[LDA] CrPSe3 (C2/m) (remark: doubtful: it includes the strain energy of another functional's geometry): heat of formation = -0.18 eV atom⁻¹